| Crystal | Symmetry | System | Method | Remark | Result |
|---|---|---|---|---|---|
| Ge9Sn | No. 44 | neutral O at an interstitial site, 30-atom cell | DFT-LDA | - | density of states N(E) averaged over approximately E_F ± 0.4 eV 0.041 states/eV per atom |
| Ag2Co5Cu | No. 156 | Cd substitutional on Ag (next to 6 Ag and 6 Co), 12.5% Cd | DFT-LDA | - | density of states N(E) averaged over approximately E_F ± 0.4 eV 0.939 states/eV per atom; spin polarisation near the Fermi level -54.37 %; total spin magnetic moment of the cell 31.09 μ_B; largest single-site spin moment (m_max) 1.613 μ_B |
| Nb2MoVS8 | P-6m2 | - | DFT-LDA | - | density of states N(E) averaged over approximately E_F ± 0.4 eV 0.564 states/eV per atom; largest single-site spin moment (m_max) 0.000 μ_B; spin polarisation near the Fermi level -5.68 % |
| Ba4CaO12Sn3 | No. 229 | - | r2SCAN meta-GGA | - | density of states N(E) averaged over approximately E_F ± 0.4 eV 0.726 states/eV per atom |
| AlGe3La2Pt4 | No. 115 | Ba substitutional on La, 1 in 8 | vdW-DF-cx | - | density of states N(E) averaged over approximately E_F ± 0.4 eV 0.555 states/eV per atom |
| AlBa4Zn3 | No. 25 | - | GAM | - | density of states N(E) averaged over approximately E_F ± 0.4 eV 0.941 states/eV per atom |
| Fe3Co4Al | P4/mmm | Mn substituting for Co, 1 in 16 | DFT (PBEsol) | - | density of states N(E) averaged over approximately E_F ± 0.4 eV 0.681 states/eV per atom; spin polarisation near the Fermi level -31.62 %; total spin magnetic moment of the cell 55.13 μ_B; largest single-site spin moment (m_max) 2.790 μ_B |
| 1T-tantalum disulfide | - | O substitutional on S, 25% O | r2SCAN+D3(BJ) | - | density of states N(E) averaged over approximately E_F ± 0.4 eV 0.558 states/eV per atom |
| SrCoRuGe2 | I-4m2 | Ir substituting for Co, 1 in 5 | DFT-LDA | - | density of states N(E) averaged over approximately E_F ± 0.4 eV 0.506 states/eV per atom |
| Al2NPTi6 | No. 12 | - | r2SCAN meta-GGA | - | density of states N(E) averaged over approximately E_F ± 0.4 eV 0.633 states/eV per atom; VRH shear modulus G 83.05 GPa; E_VRH 206.9 GPa; mixing enthalpy with respect to Cmcm Ti3AlN and Cmcm Ti3AlP 20.41 meV per atom; ν_VRH 0.246; speed of sound (longitudinal, polycrystalline) 7.656 km/s |
| Zr4C3P | R-3m | neutral N interstitial, 32-atom cell | r2SCAN meta-GGA | - | density of states N(E) averaged over approximately E_F ± 0.4 eV 0.174 states/eV per atom |
| FeIr9Sn8 | No. 8 | far pair | DFT (PBEsol) | - | density of states N(E) averaged over approximately E_F ± 0.4 eV 0.519 states/eV per atom; spin polarisation near the Fermi level -2.74 %; total spin magnetic moment of the cell 7.644 μ_B; largest single-site spin moment (m_max) 3.102 μ_B; pair association energy (negative favors association) 0.054 eV |
| Ir6RhV | No. 123 | neutral vanadium-on-Ir antisite (next to 8 Ir, 2 Rh and 2 V), 32-atom cell | r2SCAN meta-GGA | - | density of states N(E) averaged over approximately E_F ± 0.4 eV 0.848 states/eV per atom |
| Nb5PdTaTi | No. 71 | - | r2SCAN-L | - | density of states N(E) averaged over approximately E_F ± 0.4 eV 1.287 states/eV per atom |
| CGa2Ti6 | No. 225 | Zn substitutional on Ga, 1 in 8 | HISS | - | density of states N(E) averaged over approximately E_F ± 0.4 eV 0.361 states/eV per atom; spin polarisation near the Fermi level 2.18 %; total spin magnetic moment of the cell 27.63 μ_B; largest single-site spin moment (m_max) 0.799 μ_B |
| AlNi4PPd | No. 123 | Co substitutional on Pd, 1 in 4 | SOGGA | doubtful: the average over energy may be far from the value at the Fermi level itself, and can even change the other way | density of states N(E) averaged over approximately E_F ± 0.4 eV 0.452 states/eV per atom |
| Nb5OPt3 | No. 193 | neutral Pt-on-Nb antisite (8-fold site), 36-atom cell | r2SCAN meta-GGA | - | density of states N(E) averaged over approximately E_F ± 0.4 eV 0.637 states/eV per atom |
| N2PtY2 | No. 139 | - | BEEF-vdW | - | density of states N(E) averaged over approximately E_F ± 0.4 eV 0.146 states/eV per atom |
| La2NiRu3 | No. 166 | neutral Ru-on-La antisite, 24-atom cell | DFT-LDA | - | density of states N(E) averaged over approximately E_F ± 0.4 eV 1.156 states/eV per atom |
| Al6PtRh5 | No. 65 | neutral Al vacancy (next to 6 Al, 1 Pt and 7 Rh), 36-atom cell | HSE06 hybrid DFT | - | density of states N(E) averaged over approximately E_F ± 0.4 eV 0.217 states/eV per atom |
| Ni3PtSi4Zr2 | No. 115 | neutral Zr vacancy, 40-atom cell | HSE06 hybrid DFT | - | density of states N(E) averaged over approximately E_F ± 0.4 eV 0.316 states/eV per atom |
| TaCo6Al | P-6m2 | - | AM05 | - | density of states N(E) averaged over approximately E_F ± 0.4 eV 1.302 states/eV per atom; spin polarisation near the Fermi level -48.33 %; largest single-site spin moment (m_max) 1.041 μ_B |
| Mo2S8TaV | No. 25 | W substitutional on Mo (site 2 of 2), 1 in 4 | r2SCAN meta-GGA | - | density of states N(E) averaged over approximately E_F ± 0.4 eV 0.460 states/eV per atom |
| Co2Fe9Pt | No. 123 | neutral Fe vacancy (next to 4 Co and 10 Fe), 24-atom cell | DFT-LDA | - | density of states N(E) averaged over approximately E_F ± 0.4 eV 1.006 states/eV per atom; spin polarisation near the Fermi level -26.76 %; total spin magnetic moment of the cell 51.37 μ_B; largest single-site spin moment (m_max) 2.633 μ_B |
| Ga11GeIn4P4Sb12 | No. 8 | - | DFT (PBEsol) | - | density of states N(E) averaged over approximately E_F ± 0.4 eV 0.127 states/eV per atom |
| Au7InSb2Sn2 | No. 69 | - | r2SCAN meta-GGA | - | density of states N(E) averaged over approximately E_F ± 0.4 eV 0.415 states/eV per atom |
| B4Ir3Pu2Rh3 | No. 191 | neutral Ir-on-Rh antisite, 24-atom cell | r2SCAN meta-GGA | - | density of states N(E) averaged over approximately E_F ± 0.4 eV 0.581 states/eV per atom; spin polarisation near the Fermi level 60.09 %; total spin magnetic moment of the cell 21.1 μ_B; largest single-site spin moment (m_max) 5.350 μ_B |
| AlCr3 | No. 223 | - | r2SCAN meta-GGA | - | density of states N(E) averaged over approximately E_F ± 0.4 eV 0.634 states/eV per atom |
| Fe5Co7 | P3m1 | - | GAM | - | density of states N(E) averaged over approximately E_F ± 0.4 eV 1.109 states/eV per atom; spin polarisation near the Fermi level -75.97 %; largest single-site spin moment (m_max) 2.662 μ_B |
| BiMg14Mn | No. 187 | neutral Mn self-interstitial, 32-atom cell | GAM | - | density of states N(E) averaged over approximately E_F ± 0.4 eV 0.514 states/eV per atom; spin polarisation near the Fermi level -22.03 %; total spin magnetic moment of the cell 11.2 μ_B; largest single-site spin moment (m_max) 4.120 μ_B |
| rock-salt indium arsenide | - | neutral Au at an interstitial site, 32-atom cell | DFT (PBEsol) | - | density of states N(E) averaged over approximately E_F ± 0.4 eV 0.476 states/eV per atom |
| infinite-layer SrCuO2 | P4/mmm | As substituting for Cu, 1 in 8 | EV93 | - | density of states N(E) averaged over approximately E_F ± 0.4 eV 0.196 states/eV per atom |